With r²SCAN, we obtain for Zr incorporated on the Sc sublattice in monoclinic LaMg9Sc2 in C2/m (substituted fraction x = 1/6) a ΔE_sub of 0.51 eV. Calculations on Cd incorporated on the In sublattice (site 4 of 4) in tetragonal Ca2In9La in P4/mmm (substituted fraction x = 1/18) with PBEsol yield a ΔE_sub of 0.19 eV. With PBEsol, we obtain for Te incorporated on the S sublattice (site 2 of 3) in monoclinic Ga2S3 (substituted fraction x = 1/18) a ΔE_sub of 0.95 eV. Calculations on O incorporated on the F sublattice in cubic AgF3 in Im-3 (substituted fraction x = 1/24) with PBEsol yield a ΔE_sub of 2.73 eV.